DFT (r2SCAN) run on Sr₃CuRhO₆ in C2/c, no. 15 finished: shortest Cu–O bond length = 1.97 Å, shortest Rh–O bond length = 1.99 Å, shortest Sr–O bond length = 2.48 Å
DFT (r2SCAN) run on oP10-iron tetraboride finished: dNN(B–B) = 1.70 Å, shortest Fe–B bond length = 1.99 Å
r²SCAN+rVV10 run on Sr2Ge2Se5 in P21/c finished: shortest Ge–Se bond length = 2.32 Å, shortest Sr–Se bond length = 3.07 Å
r²SCAN+U run on TaMo₂O₆ in P4₂nm, no. 102 finished: shortest Ta–O bond length = 1.97 Å, shortest Mo–O bond length = 2.01 Å
r²SCAN+U run on Sr₃NiScO₆ in C2/c, no. 15 finished: shortest Ni–O bond length = 1.91 Å, shortest Sc–O bond length = 2.09 Å, shortest Sr–O bond length = 2.45 Å
r²SCAN+rVV10 run on BaCaPdGa in R3m finished: shortest Pd–Ga bond length = 2.56 Å, shortest Ca–Ga bond length = 3.08 Å, shortest Ba–Pd bond length = 3.37 Å
r²SCAN+rVV10 run on SrCa3Pt in Pmn21 finished: shortest Ca–Pt bond length = 2.77 Å, shortest Sr–Pt bond length = 2.95 Å
r²SCAN+U run on sillenite-type Bi₁₂VO₂₀ finished: shortest V–O bond length = 1.73 Å, shortest Bi–O bond length = 2.11 Å
r²SCAN+rVV10 run on SiSeS in C2/m finished: shortest Si–S bond length = 2.14 Å, shortest Si–Se bond length = 2.28 Å
r²SCAN+rVV10 run on LaBiOSe₂ in P4/nmm, no. 129 finished: shortest La–O bond length = 2.39 Å, shortest Bi–Se bond length = 2.63 Å
r²SCAN+U+rVV10 run on MnIBr4 in C2/c finished: shortest Mn–Br bond length = 2.57 Å, shortest I–Br bond length = 2.66 Å
r²SCAN+rVV10 run on Sr₂P in R3̄m, no. 166 finished: shortest Sr–P bond length = 3.01 Å
DFT (r2SCAN) run on γ-titanium monoaluminide finished: dNN(Al–Al) = 2.81 Å, dNN(Ti–Ti) = 2.81 Å
r²SCAN+rVV10 run on Ba₆RhIn in C2/m, no. 12 finished: shortest Ba–Rh bond length = 3.00 Å, shortest Ba–In bond length = 3.47 Å
r²SCAN+rVV10 run on CrGeSe₃ in P2₁/m, no. 11 finished: shortest Ge–Se bond length = 2.47 Å, shortest Cr–Se bond length = 2.52 Å
r²SCAN+rVV10 run on NaSbF4 in P21/c finished: shortest Sb–F bond length = 1.97 Å, shortest Na–F bond length = 2.24 Å
r²SCAN+U run on h-MnScO₃ finished: shortest Mn–O bond length = 1.88 Å, shortest Sc–O bond length = 2.13 Å
r²SCAN+rVV10 run on BaCaPdZn in R3m finished: shortest Pd–Zn bond length = 2.55 Å, shortest Ca–Zn bond length = 3.08 Å, shortest Ba–Pd bond length = 3.38 Å
DFT (r2SCAN) run on karrooite (MgTi2O5) in Cmcm finished: shortest Ti–O bond length = 1.80 Å, shortest Mg–O bond length = 2.00 Å
DFT (r2SCAN) run on GaMo4S8 in R3m finished: shortest Ga–S bond length = 2.29 Å, shortest Mo–S bond length = 2.33 Å
r²SCAN+U run on TiTa₂O₆ in C2/m, no. 12 finished: shortest Ta–O bond length = 1.91 Å, shortest Ti–O bond length = 1.98 Å
r²SCAN+rVV10 run on C₂H₅CuO₄P in P2₁/c, no. 14 finished: shortest H–O bond length = 0.99 Å, shortest H–C bond length = 1.09 Å, shortest P–O bond length = 1.54 Å, shortest Cu–O bond length = 1.93 Å
DFT (r2SCAN) run on NaRhZrO₄ in Imma, no. 74 finished: shortest Rh–O bond length = 2.08 Å, shortest Zr–O bond length = 2.11 Å, shortest Na–O bond length = 2.16 Å
DFT (r2SCAN) run on chalcopyrite copper indium selenide in I4̄2d, no. 122 finished: shortest Cu–Se bond length = 2.42 Å, shortest In–Se bond length = 2.62 Å